At the HSE06-D3(BJ)//r2SCAN+rVV10 with a CCSD(T) cluster correction level, the etch step (*O)3Si(OSi(CH3)3) + HF(g) + NH3(g) → (*O)2SiF(OSi(CH3)3) + *OH + NH3(g) (HF breaking the Si-O back bond, with NH3 as the proton's relay) on trimethylsilylated amorphous SiO2 (2.1 OSi(CH3)3 nm⁻², 2.1 OH nm⁻²) (at the Si that starts bonded to O at 1.59, O at 1.61, O at 1.65 and O at 1.65 Å, whose 1.61 Å bond breaks, 1.45 nm² cell) (remark: not checked against measurements; a better way to the gas may need less; one patch of a glass that a learned potential made; one site of one small amorphous model) shows a desorption energy of the gaseous product of 0.58 eV.
According to RPBE//r2SCAN+rVV10, the etch step (*N)2Si(OH)2 + H2O(g) + H2O(g) → (*N)Si(OH)3 + *NH + H2O(g) (H2O breaking the Si-N back bond, with a second H2O as the proton's relay; once the site has reacted with 1 H2O) on β-Si3N4(10-10) with 4.5 NH2 and 4.5 NH per nm² (1.32 nm² cell) (remark: not checked against measurements; a better way to the gas may need less) has a desorption energy of the gaseous product of 0.11 eV.